First-principles data

* cobalt tin antimonide (Co4SnSb12) (Im-3), (211) facet, terminated by Co2SnSb2 over 2 Sb and, on the other side, terminated by 2 Sb over Sb: DFT-r2SCAN mean surface energy 0.85 J/m², mean tensile surface stress averaged over directions 0.7 N/m
* silver copper fluoride (Ag4CuF5) (I4/m), (110) facet, terminated by a half layer of F over CuF and, on the other side, terminated by a half layer of F over Ag: DFT-r2SCAN mean surface energy 0.57 J/m², mean tensile surface stress averaged over directions 0.0 N/m
* B2 ScIr(111) slab, terminated by Ir over Sc and, on the other side, terminated by Sc over Ir: DFT-r2SCAN mean surface energy 2.38 J/m², mean tensile surface stress averaged over directions 2.0 N/m
* intermetallic BaSr3Cu4(0001) slab (P3m1), terminated by Ba over 2 Cu and, on the other side, terminated by Sr over 2 Cu, Sr and Sr: r2SCAN+rVV10 mean surface energy 0.37 J/m², cleavage energy 45.9 meV/Å², mean tensile surface stress averaged over directions -0.2 N/m
* barium copper tin selenide (BaCu2SnSe4) (Ama2), (010) facet, terminated by Se over 2 Ba and, on the other side, terminated by Se over Sn: r2SCAN+rVV10 mean surface energy 0.59 J/m², filled surface states above valence top 0.24 eV, mean tensile surface stress averaged over directions 0.3 N/m
* Ba3Ge2N2(001) slab (P21/m), terminated by Ge over Ba and, on the other side, terminated by Ba over N: r2SCAN+rVV10 mean surface energy 1.03 J/m², mean tensile surface stress averaged over directions 0.6 N/m
* technetium phosphide (Tc2P3) (C2/m), (20-1) facet, terminated by a half layer of TcP over P and, on the other side, terminated by a half layer of TcP over TcP: DFT-r2SCAN mean surface energy 1.90 J/m², mean tensile surface stress averaged over directions 0.3 N/m
* CaCo2GeSi (I4mm), (103) surface, ending in Co over Si and, on the other side, ending in Co over Ge: DFT-r2SCAN mean surface energy 1.47 J/m², mean tensile surface stress averaged over directions -0.3 N/m
* intermetallic Sc2Ni3Pt3(001) slab (Pmmm), terminated by NiPt over ScPt and, on the other side, terminated by ScPt over 2 Ni: DFT-r2SCAN mean surface energy 2.13 J/m², mean tensile surface stress averaged over directions 1.6 N/m
* intermetallic Zr3AuIn2(001) slab (P4/mmm), terminated by Zr over In, Zr and Au and, on the other side, terminated by In over Zr and Au: DFT-r2SCAN mean surface energy 1.86 J/m², mean tensile surface stress averaged over directions 0.7 N/m
* intermetallic Y6NiIn2(11-20) slab (P-62m), terminated by Y over 2 Y and, on the other side, terminated by 2 Y over NiIn2: DFT-r2SCAN mean surface energy 1.02 J/m², mean tensile surface stress averaged over directions 0.9 N/m
* LaNi2Al3 (Cmcm), (110) surface, ending in half a plane of Al over Al and, on the other side, ending in half a plane of Al over La: DFT-r2SCAN mean surface energy 1.56 J/m², mean tensile surface stress averaged over directions 1.3 N/m